Computed values

| Crystal | Space group | Case | Method | Remark | Result |
|---|---|---|---|---|---|
| Bi2Al4O9 | No. 55 | electrons | r2SCAN + spin-orbit coupling | - | Seebeck coefficient at 600 K (doping 1e+18 per cm³) -544 μV/K; Seebeck coefficient at 600 K (doping 1e+19 per cm³) -348 μV/K; Seebeck coefficient at 600 K (doping 1e+20 per cm³) -167 μV/K; Seebeck coefficient at 600 K (doping 1e+21 per cm³) -60 μV/K |
| BaAgAuSe2 | No. 67 | holes | HSE06 + spin-orbit coupling | - | Seebeck coefficient at 600 K (doping 1e+18 per cm³) 471 μV/K; Seebeck coefficient at 600 K (doping 1e+19 per cm³) 277 μV/K; Seebeck coefficient at 600 K (doping 1e+20 per cm³) 110 μV/K |
| dolomite (CaMg(CO3)2) | - | electrons | r2SCAN + spin-orbit coupling | - | Seebeck coefficient at 600 K (doping 1e+18 per cm³) -701 μV/K; Seebeck coefficient at 600 K (doping 1e+19 per cm³) -503 μV/K; Seebeck coefficient at 600 K (doping 1e+20 per cm³) -308 μV/K; Seebeck coefficient at 600 K (doping 1e+21 per cm³) -137 μV/K |
| VBO4 | No. 82 | electrons | r2SCAN + spin-orbit coupling | The electrons are so heavy that they may hop rather than move in bands, which the calculation assumes | Seebeck coefficient at 600 K (doping 1e+18 per cm³) -848 μV/K; Seebeck coefficient at 600 K (doping 1e+19 per cm³) -649 μV/K; Seebeck coefficient at 600 K (doping 1e+20 per cm³) -451 μV/K; Seebeck coefficient at 600 K (doping 1e+21 per cm³) -255 μV/K |